Q: What does transition-state theory with Eckart tunneling on ωB97M-V//ωB97X-D3(BJ) give for the gas-phase addition MoO2Br2 + SiH4 → Mo(SiH3O)(OH)Br2 (remark: not checked against measurements; needs a change of spin, so may be far slower; may be far slower at low pressure; a path in another spin may be far faster)?
A: The base-10 logarithm of the bimolecular rate constant in cm³ molecule⁻¹ s⁻¹ for the singlet path at 100 °C in the high-pressure limit is -38.6, the base-10 logarithm of the bimolecular rate constant in cm³ molecule⁻¹ s⁻¹ for the singlet path at 200 °C in the high-pressure limit is -33.5, the base-10 logarithm of the bimolecular rate constant in cm³ molecule⁻¹ s⁻¹ for the singlet path at 300 °C in the high-pressure limit is -30.0 and the base-10 logarithm of the bimolecular rate constant in cm³ molecule⁻¹ s⁻¹ for the singlet path at 400 °C in the high-pressure limit is -27.5.

Q: What does r²SCAN give for Ga on Al's site next to O on N's site in wurtzite AlN (P63mc) (charge +1, atom: Ga with 3 N at 1.90 to 1.91 Å and 1 O at 2.09 Å, part of the defect)?
A: The QTAIM atomic charge of Ga in the ground state is 1.62 e.

Q: What does r2SCAN-D4//ωB97X-D3(BJ) give for the formation of the Si2H5⁺/H⁻ ion pair in electron collisions with free Si2H6 molecules (remark: not checked against measurements)?
A: The thermochemical onset at 0 K is 10.76 eV.

Q: What does harmonic transition-state theory on RPBE//rev-vdW-DF2 give for the reaction CH2CNCH* → CHCNCH* + H* on Al/Ir-terminated IrAl(110)?
A: The log10 of the rate constant of the forward reaction in s⁻¹ at 200 °C is 7.8, the log10 of the rate constant of the forward reaction in s⁻¹ at 300 °C is 8.7, the log10 of the rate constant of the forward reaction in s⁻¹ at 400 °C is 9.3 and the log10 of the site-normalized backward rate constant in s⁻¹ at unit coverages, 300 °C is 7.1.

Q: What does RPBE//rev-vdW-DF2 give for the reaction ScCp2Cl(g) + 4 Al(CH3)3(g) + H2(g) → Al3Sc(s) + AlCl(g) + 2 CpH(g) + 12 CH3(g) (remark: this method missed its lab check, putting depositions too far uphill)?
A: The ΔEel for the reaction is 22.47 eV, the Gibbs free energy of reaction at 200 °C and 1 bar partial pressure of each gas is 15.72 eV, the Gibbs free energy of reaction at 300 °C and 1 bar partial pressure of each gas is 14.51 eV and the Gibbs free energy of reaction at 400 °C and 1 bar partial pressure of each gas is 13.32 eV.

Task: estimate the HSE06 on r2SCAN geometries (VASP) result for Si on As's site at the coherent twin boundary on (111) in BAs (F-43m) (a rotation twin, charge -1) (remark: not checked against measurements; uncertain by about 0.005 eV from the potential step across the fault).
Answer: dopant segregation energy at the site closest to the fault plane, taken from the side of the polar fault with the lower dopant energy, negative values meaning segregation is favored 0.006 eV and minimum segregation energy over sites near the planar fault, for the side of the polar fault on which the defect has the lower energy, negative if bound to the fault -0.008 eV

Q: What does ωB97M(2)//PBE0-D3(BJ) give for the gas-phase reaction MgCp2 + NH3 → MgCp(NH2) + CpH (remark: not checked against measurements)?
A: The ΔrH(298 K) is 97.5 kJ mol⁻¹.

Q: What does HSE06 at r2SCAN's lattice give for B on Si's site next to a vacancy of Si in diamond cubic Si (Fd-3m) (charge 0, Cs symmetry, local vibrational mode: the 2nd highest of 2)?
A: The ω_harm (64-site cell, 1 k-point) is 687 cm^-1.

Task: estimate the harmonic transition-state theory on optB88-vdW//rev-vdW-DF2 result for the reaction CHCHC* → CHCC* + H* on Si-terminated C49-TiSi2(021) (axes a < c < b) (remark: the same calculation in rev-vdW-DF2 missed its lab check on barriers; a much lower path may exist).
Answer: log10 of the rate constant of the forward reaction in s⁻¹ at 200 °C -2.0, log10 of the rate constant of the forward reaction in s⁻¹ at 300 °C 0.7, log10 of the rate constant of the forward reaction in s⁻¹ at 400 °C 2.6 and log10 of the site-normalized backward rate constant in s⁻¹ at unit coverages, 300 °C 2.9

Q: What does transition-state theory on RPBE with r2SCAN+rVV10's prefactor give for a single Ru adatom on W(110) with 0.25 ML Ge substituted into the top layer (remark: not checked against measurements; the added element's arrangement is assumed)?
A: The site-to-site jump frequency per path along the easiest direction at 25 °C is 0.051 s⁻¹, the site-to-site jump frequency per path along the easiest direction at 100 °C is 28 s⁻¹, the site-to-site jump frequency per path along the easiest direction at 250 °C is 36000 s⁻¹ and the site-to-site jump frequency per path along the easiest direction at 400 °C is 1.9e+06 s⁻¹.

Q: What does RPBE give for a single Mo adatom on Cu(111) under 1.5% of biaxial compression (remark: the same calculation in r2SCAN+rVV10 missed its lab check on metal adatoms)?
A: The energy change on adsorbing an isolated atom on the surface (negative if bound) is -1.993 eV.

Task: estimate the harmonic transition-state theory on r2SCAN+rVV10//rev-vdW-DF2 result for the reaction Pt(CH3)2(Cp)* → Pt(CH3)(Cp)* + CH3* on Si-terminated PtSi(011) (axes b < a < c) (remark: the same calculation in rev-vdW-DF2 missed its lab check on barriers; the surface itself rearranges; the barrier may be far too high, as the path may not begin at the reactant's lowest pose).
Answer: log10 of the site-normalized backward rate constant in s⁻¹ at unit coverages, 300 °C -4.9

Q: What does ωB97M-V without VV10//ωB97X-D3(BJ) give for gaseous Si(OH)(OEt)3 (name: triethoxy(hydroxy)silane) (remark: not checked against measurements)?
A: The mean static electronic polarizability volume α′ is 16.7 Å³.

Q: What does PBEsol ΔSCF on r2SCAN+rVV10 geometries give for an N atom (in C4H15HfN2O3Si; bonded to 2 C and Si) of the adsorbed product of the step Hf-O-H* + SiH(NMe2)3 → Hf-O-SiH(NMe2)2* + HNMe2 (earlier: HfCl4 binds at O-H and loses Cl as HCl, then H2O replaces the grafted group's Cl with OH, releasing HCl (three times)) on α-cristobalite SiO2(101) with 4.9 Q³ silanols/nm² (adsorbate coverage of 0.61 per nm²) (remark: not checked against measurements; the product may have lower forms)?
A: The EB(N 1s) − EB(N 1s, N bonded to 2 C and Si in gas-phase SiH(NMe2)3) is 0.51 eV.

Task: estimate the HSE06-D3//r2SCAN+rVV10 result for HF on the hydroxylated (111) surface of cubic bixbyite In2O3, 3.4 bridging OH nm⁻² (associative (non-dissociative) adsorption at 0.56 nm⁻²) (remark: not checked against measurements; at best metastable, as a reacted form is lower in r2SCAN+rVV10).
Answer: adsorption energy, defined as E(adsorbate/surface) − E(surface) − E(free adsorbate) -0.96 eV

Task: estimate the PBEsol on rescaled r2SCAN geometries result for a free-standing 1.19 nm diameter [100] nanowire of NiSi (Pnma) (48 atoms per repeat, as Ni24Si24) (remark: this method missed its lab check on elements' work functions).
Answer: electron work function 4.76 eV

Task: estimate the RPBE//r2SCAN+rVV10 result for the etch step CF4(g) → CF3 (on 1 Pd) + F (on 3 Pd) (CF4 breaking its C-F bond) on bare Pd(111) (1.05 nm² cell) (remark: not checked against measurements; its electronic state is in doubt).
Answer: intrinsic barrier from the adsorbed state 2.46 eV, ETS relative to the separated reactants 2.67 eV, reverse barrier 1.46 eV and largest cumulative energy rise between any state and a later one on the reaction pathway 2.67 eV

Q: What does r2SCAN+rVV10//rev-vdW-DF2 give for CH3O* → CH3* + O* on Co/Si-terminated CoSi(100) (remark: the same calculation in rev-vdW-DF2 missed its lab check; the energy of spin polarization is rev-vdW-DF2's; the slab's lower magnetic state isn't used)?
A: The activation energy from the adsorbed reactant is 1.58 eV.

Q: What does PBEsol give for perovskite CaTiO3 with 1 Y for Ti and 1 F for O in 8 formula units (lowest arrangement found, stress-free, space group P1, pseudocubic axes a ≤ b ≤ c, single domain at 0 K and fixed strain) (remark: the same calculation in r2SCAN+rVV10 missed its lab check; seems to include a switch that may be irreversible; the cell is polar, so this may be a frozen ferroelectric's response; r2SCAN+rVV10 overestimates undoped CaTiO3's permittivity)?
A: The effective k value along a over ±1 MV/cm is 156, the induced polarization along the a axis at 1 MV/cm for the stiffer field polarity is 5.48 μC cm⁻², the energy-storage density W at E = 1 MV/cm (E ∥ a, stiffer sense) is 2.50 J/cm³, the field-induced polarization along a at 1 MV/cm (softer sense) is 21.98 μC cm⁻² and the Wst (1 MV/cm, E ∥ a, softer sense) is 9.43 J/cm³.

Task: estimate the optB88-vdW//r2SCAN+rVV10 result for the reaction MoO2(acac)2 → C10H13MoO6* + H* (by C-H scission; MoO2(acac)2 = bis(acetylacetonato)dioxomolybdenum) at a full inhibitor layer of (dimethylamino)trimethylsilane (bound by SiMe3(NMe2) → SiC5H14N* + ½ H2; 2.0 per nm²) on clean (110) facet of Mo (lateral cell area: 1.54 nm²) (remark: not checked against measurements; a higher saddle may lie on the way; an unconfirmed saddle; the inhibitors move aside, over an unknown barrier).
Answer: apparent activation energy relative to the separated reactants -2.77 eV, transition-state energy relative to the adsorbed state 0.45 eV and change in transition-state energy on inhibition, inhibited minus uninhibited, most favourable site on each surface 2.96 eV

Q: What does r²SCAN give for a Ga atom (bonded to 4 O; 3.99 Å from the defect) at an O vacancy holding one H (charge +1; as H on metal; the missing O was bonded to 2 In, 1 Ga and 1 Zn; nearest metals Ga at 1.8 Å, In at 2.1 Å, Zn at 2.5 Å, In at 2.5 Å and In at 3.6 Å) in amorphous multicomponent oxide with In, Ga and Zn cations in a mole ratio of 2:3:1 (remark: not checked against measurements; a learned potential made the glass; without the cell's charged background, about 0.2 eV higher per unit of positive charge; with the core hole its sign may differ)?
A: The initial-state Ga 1s core-level binding energy shift relative to the Ga average in the defect-free film is -0.27 eV and the initial-state chemical shift of the Ga 1s XPS binding energy from the same atom's defect-free value is 0.05 eV.

Q: What does PBEsol on rescaled r2SCAN geometries give for a freestanding 0.73 nm thick membrane with (110) surface orientation, made of Au (#225) (5 ML thick) (remark: not checked against measurements)?
A: The excess energy with respect to bulk at 0 K is 0.365 eV/atom and the energy relative to bulk, normalised to the nominal surface area (T = 0 K) is 1.24 J/m2.

Q: What does PBE0-D3(BJ) give for gaseous P(SiH3)3?
A: The d_P-Si (central atom-ligand bond) is 2.247 Å, the intrinsic atomic orbital (IAO) charge of the central P atom is -0.34 e and the net atomic charge of the central phosphorus atom by Bader partitioning is -1.70 e.

Q: What does CCSD(T)//ωB97X-D3(BJ) give for the formation of the In(NH2)2⁺/H⁻ ion pair in electron collisions with free InH(NH2)2 molecules (remark: not checked against measurements)?
A: The thermochemical onset at 0 K is 9.02 eV.